Computed values

| formula | symmetry | theory | remark | energy of formation [eV/atom] |
|---|---|---|---|---|
| AgAuB2S4 | I-4 | TM | doubtful: it includes the strain energy of another functional's geometry | -0.16 |
| Ta2W3Ti2 | R-3m | optB88-vdW | doubtful: it includes the strain energy of another functional's geometry | -0.01 |
| Cr3Ni2 | P4/mmm | BEEF-vdW | doubtful: it includes the strain energy of another functional's geometry | 0.24 |
| Nb8Ga | I4/mmm | r²SCAN | - | -0.09 |